When the band of the umbrella of CH3 bonded to Hf (one mode per cell) at the reacting site after the step O-H* + HfCp2Me2 → O-Hf(C5H5)2Me* + CH4 on OH-terminated α-cristobalite SiO2(101) with 4.9 single Si-OH groups per nm² (1.6 nm² cell) is calculated with rev-vdW-DF2 (remark: such values missed their lab check in r2SCAN+rVV10; the product may have lower forms), the harmonic frequency ω is 1123 1/cm.